germanium (100) surface in the 2×1 reconstruction with one bromine atom at each end of every dimer, etch step (*Ge)GeBr3 + HBr(g) → *GeH + GeBr4(g) (HBr breaking the last Ge-Ge back bond; once the site has reacted with 2 HBr), lateral cell size: 1.28 nm²
functional: r2SCAN+rVV10
remark: includes the strain of a crowded layer; its k-points omit Γ, so the gap may be too wide; may include the relief of strain in an etched pit
position of the slab's highest occupied electronic level after the step and loss of any gaseous product (vacuum level set to zero): -6.05 eV
slab LUMO energy vs. vacuum after reaction, with any gas-phase product removed: -4.65 eV

NH2/NH-terminated β-Si3N4(0001) (6.0 NH2/nm², 6.0 NH/nm²), etch step (*N)TiF3 + HCl(g) → *NH + TiClF3(g) (HCl breaking the last Ti-N back bond; once the site has reacted with 2 HF; Ti in place of the reacting Si atom; the site also has a dative bond to *NH; the site also has a dative bond to *NH2), lateral cell size: 1.50 nm²
functional: r2SCAN+rVV10
remark: the reference surface relaxed to a lower form
position of the slab's highest occupied electronic level after the step and loss of any gaseous product (vacuum level set to zero): -4.25 eV
slab LUMO energy vs. vacuum after reaction, with any gas-phase product removed: -0.56 eV
outward surface dipole change per cell from before to after the step, with any gas-phase product removed: 0.47 e Å

AlN(10-10) surface with one NH2 bonded to each topmost Al atom and one H to each topmost N atom, reaction N-AlH2(NMe3)* + NH3 → N-AlH(NH2)(NMe3)* + H2 (co-reactant's ligand exchange; following N-H* + AlH3(NMe3) → N-AlH2(NMe3)* + H2; the grafted Al is bonded to one N and two NH2 of the surface), computational cell spanning 0.93 nm^2
functional: r2SCAN+rVV10
energy of the slab's highest occupied state with respect to vacuum prior to reaction: -4.68 eV
E_LUMO of the slab vs. vacuum (before the step): -0.62 eV

Si(100)-(2×1):OH,H (1 OH + 1 H per dimer, all OH on one side of the row), reaction O-H* + O-SiH2(NEt2)* → (O)2SiH2* + HNEt2 (later ligand exchange; following O-H* + SiH2(NEt2)2 → O-SiH2(NEt2)* + HNEt2; the grafted Si is bonded to one O of the surface), computational cell spanning 1.18 nm^2
functional: r2SCAN+rVV10
remark: its k-points omit Γ, so the gap may be too wide
energy of the slab's highest occupied state with respect to vacuum prior to reaction: -4.53 eV
E_LUMO of the slab vs. vacuum (before the step): -2.99 eV

α-quartz SiO2(10-10) surface with 7.6 vicinal Si-OH groups per nm², etch step (*O)2SiF2 + HF(g) + NH3(g) → (*O)SiF3 + *OH + NH3(g) (HF breaking the Si-O back bond, with NH3 as the proton's relay; once the site has reacted with 1 HF), lateral cell size: 1.31 nm²
functional: r2SCAN+rVV10
energy of the highest occupied state of the initial slab, referenced to vacuum: -8.29 eV
energy of the lowest unoccupied state of the initial slab, referenced to vacuum: -2.09 eV
position of the slab's highest occupied electronic level after the step and loss of any gaseous product (vacuum level set to zero): -8.13 eV
slab LUMO energy vs. vacuum after reaction, with any gas-phase product removed: -1.91 eV

bare (110) surface of GaAs, etch step (*As)2(*AsBr)GaBr → the surface without it + GaBr(g) (GaBr leaving; once the site has reacted with 1 Br2), lateral cell size: 1.35 nm²
functional: r2SCAN+rVV10
remark: its k-points omit Γ, so the gap may be too wide
energy of the highest occupied state of the initial slab, referenced to vacuum: -5.90 eV
energy of the lowest unoccupied state of the initial slab, referenced to vacuum: -4.21 eV
position of the slab's highest occupied electronic level after the step and loss of any gaseous product (vacuum level set to zero): -5.62 eV
slab LUMO energy vs. vacuum after reaction, with any gas-phase product removed: -4.21 eV